Computed values

AuScGeTe3 (R3m, rhombohedral) / r²SCAN+rVV10 / magnetic moment: 0.0 μB/atom
NbW2MoS8 (Pmm2) / vdW-DF3-opt2 / magnetic moment: 0.0 μB/atom
CdB21N21 (P-6, hexagonal) / r²SCAN+D4 / magnetic moment: 0.0 μB/atom
CsLi2AcF6 (Fm-3m, cubic) / r2SCAN meta-GGA / magnetic moment: 0.0 μB/atom
SrPdAl2 (Cmcm, orthorhombic) / r2SCAN meta-GGA / magnetic moment: 0.0 μB/atom
NaTl2Bi (Fm-3m, cubic) / GGA-PBEsol / magnetic moment: 0.0 μB/atom
NaBaN (P4/nmm, tetragonal) / rev-vdW-DF2 / magnetic moment: 0.0 μB/atom
InSb2Te (R-3m, rhombohedral) / r2SCAN meta-GGA / magnetic moment: 0.0 μB/atom
NbCo2Si2 (I4/mmm) / r2SCAN meta-GGA / magnetic moment: 0.0 μB/atom
demicheleite-(Br) (BiSBr) / vdW-DF-cx / magnetic moment: 0.0 μB/atom
NiGeS (P21/c) / r2SCAN meta-GGA / magnetic moment: 0.0 μB/atom
Rb2AgInF6 (I4/m, tetragonal) / HSE06 hybrid DFT / magnetic moment: 0.0 μB/atom